Within MACE-MPA-0 (machine-learned potential), tetragonal UAsTe (P4/nmm, tetragonal) (+3% biaxial strain parallel to (001)) (remark: without LO-TO splitting) is found to have a highest phonon wavenumber at q = 0 (without LO–TO splitting) of 154 cm-1. Within DFT-PBEsol, rhombohedral K2CdSnCl6 (R3, rhombohedral) (remark: without LO-TO splitting) is found to have a highest phonon wavenumber at q = 0 (without LO–TO splitting) of 253 cm-1. tetragonal Ca3W2N6 (I4/mmm, tetragonal) was studied in PET-OMat-S (machine-learned potential) (remark: without LO-TO splitting), where its highest phonon wavenumber at q = 0 (without LO–TO splitting) equals 899 cm-1. rhombohedral Ti3VTe6 (R-3, rhombohedral) was studied in DFT-PBEsol (remark: without LO-TO splitting), where its highest phonon wavenumber at q = 0 (without LO–TO splitting) equals 276 cm-1. Within r2SCAN+D3(BJ), orthorhombic C3H20N4S10 (Fmm2, orthorhombic) (remark: without LO-TO splitting) is found to have a highest phonon wavenumber at q = 0 (without LO–TO splitting) of 3216 cm-1. Within PET-OMAD-S (machine-learned potential), rhombohedral SrNiCl6 (R-3, rhombohedral) (remark: without LO-TO splitting) is found to have a highest phonon wavenumber at q = 0 (without LO–TO splitting) of 350 cm-1. Within PET-OMat-S (machine-learned potential), monoclinic IrNiCu3Al5 (Cm, monoclinic) (remark: without LO-TO splitting) is found to have a highest phonon wavenumber at q = 0 (without LO–TO splitting) of 395 cm-1. AgMnTiS4 (Imma) was studied in MACE-MPA-0 (machine-learned potential) (remark: without LO-TO splitting), where its highest phonon wavenumber at q = 0 (without LO–TO splitting) equals 343 cm-1. orthorhombic Ti5Ga3 (Cmmm, orthorhombic) was studied in PET-OMAD-S (machine-learned potential) (remark: without LO-TO splitting), where its highest phonon wavenumber at q = 0 (without LO–TO splitting) equals 287 cm-1. Within MACE-MPA-0 (machine-learned potential), tetragonal PbCrF6 (I4/m, tetragonal) (remark: doubtful; without LO-TO splitting) is found to have a highest phonon wavenumber at q = 0 (without LO–TO splitting) of 460 cm-1. Within MEAM (force field), tetragonal Mn14CrCo (P4/mmm, tetragonal) (remark: without LO-TO splitting) is found to have a highest phonon wavenumber at q = 0 (without LO–TO splitting) of 235 cm-1. Within rVV10, triclinic C16H20Te2 (P-1, triclinic) (remark: without LO-TO splitting) is found to have a highest phonon wavenumber at q = 0 (without LO–TO splitting) of 3127 cm-1.